Simulation summary

crystal  system  method  remark  O K-edge absorption cross section at the 1st of 2 peaks [Mb]  oxygen K-edge photoabsorption cross section at peak 2 of 2 [Mb]
amorphous InGaZnO4 of low density (5.53 g/cm³)  O atom (neighbours Ga at 1.86 Å (which has 4 O), Zn at 1.93 Å (4 O), In at 2.05 Å (5 O)), defect-free, quenched sample 3, 1 eV broadening, energy scale calibrated to ZnO's measured peak  LAK with a full core hole on r²SCAN geometries  not checked against measurements; a learned potential made the glass  0.95  0.61